Calculations on BeZnMgS₃ [P2₁/c, #14] with r²SCAN+rVV10 yield a computed electronic band gap of 3.16 eV.
With r²SCAN+rVV10, we obtain for BeLiSbO₄ [Pnma, #62] a computed electronic band gap of 3.15 eV.
Calculations on Mg2CrO3(OH)2 [Pbcm] with r²SCAN+rVV10 yield a computed electronic band gap of 0.65 eV.
With r²SCAN+U, we obtain for Rh₂GaFe₃O₉ [P6₃/mcm, #193] a computed electronic band gap of 0.80 eV.